formula; space group; system; functional; result
ordered In0.25Ga0.25Al0.5P; Cm, #8; -1.5% equibiaxial strain in (001); SCAN; theoretical lowest direct bandgap 2.093 eV
Hf2TiSiO8; I-4m2, #119; -; GGA-PBE; CBM effective mass 1.70 m₀